{"compound": "α-cristobalite SiO2(101) slab with single (Q3) silanols at a coverage of 4.9 nm⁻²", "system": "C atom (in C9H24HfN3O3; bonded to 2 H, N and C; one of 2 alike) of the adsorbed product of the step O-Hf(NEtMe)3* + O3 → O-Hf(NEtMe)2(NMeCHMe-OOOH)* (earlier: Hf(NEtMe)4 binds at O-H and loses NEtMe as HNEtMe), areal coverage of 0.61 per square nanometer", "method": "PBEsol ΔSCF on r²SCAN+rVV10 geometries", "remark": "not checked against measurements; the product may have lower forms", "EB(C 1s) − EB(C 1s of C bonded to 2 H, N and C in gas-phase Hf(NEtMe)4) [eV]": -0.09}